Simulation summary

r²SCAN predicts that TiVGe [I4/mmm, No. 139] has an incompressibility of 160 GPa.